We ran r2SCAN on the (0 0 1) surface of orthorhombic FeMnP [Pnma] (Mn-terminated, with P beneath) and found that its scalar surface stress ½ Tr f (positive if tensile) is 2.4 N/m.
We ran r2SCAN on the (110) surface of AgZnPS4 [Pna21] (ending in S over AgS) and found that its surface energy per unit area is 0.36 J/m^2.
When interstitial Cl in zinc-blende InAs [F-43m] (in the growth that favours it most) is calculated with r2SCAN+rVV10 with HSE06 band edges, the E_form (EF at midgap) is 2.08 eV.
When V_Si migration in C54-titanium disilicide (path: the easiest that leads in all three directions) is calculated with r2SCAN on a learned potential's paths, the Em (3D) is 0.74 eV.
When a dilute Ag solute in Cr3C [Pnma] is calculated with r2SCAN (remark: it replaces Cr), the E_sol at the solubility limit is 2.78 eV and the solute misfit volume is 6.6 Å³ per solute atom.
When the point defect V_S in monoclinic ClInS₄Sb₂ [C2/m] (crystallographic site 4i, (x, y, z) = (0.04, 0, 0.22)) is calculated with DD-RSH-CAM (remark: further charges may be stable), the transition level ε(+2/−2) measured from the VBM is 1.56 eV and the transition level ε(+2/−2) measured down from the CBM is 0.76 eV.
We ran HSE06 on the (Fᵢ + Cl_O) complex in baddeleyite (zirconia) (remark: F_i can rearrange into a lower defect) and found that its Eb (energy cost of separating the pair) for Cl_O⁺¹ + Fᵢ⁻¹ -> (Cl_O-Fᵢ)⁰ is 0.83 eV and its Eb (energy cost of separating the pair) for Cl_O⁰ + Fᵢ⁻¹ -> (Cl_O-Fᵢ)⁻¹ is 0.71 eV.
We ran HSE06 on the point defect F_S in orthorhombic AgCu₂PS₄ [Pmn2₁] (on the 4b lattice site at 0.22, 0.66, 0.63) and found that its transition level ε(+1/−1) measured from the VBM is 1.36 eV and its transition level ε(+1/−1) measured down from the CBM is 1.06 eV.